ordered InSe₀.₇₅S₀.₂₅, freestanding sheet by PBE (remark: doubtful) -> IP 6.0 eV
PtPdSe₂S₂, freestanding sheet by PBEsol+SOC (remark: doubtful) -> IP 5.7 eV
Bi₂Te₂Se, freestanding sheet by PBE -> IP 5.5 eV
Ge₂PBr, freestanding sheet, in-plane strain: -2%, biaxial by optB88-vdW -> IP 5.4 eV